Computed values

We ran DFT (r2SCAN) on ScFe2Ge (space group P63/mmc) and found that its shear elastic modulus is 55 GPa and its elastic modulus is 136 GPa.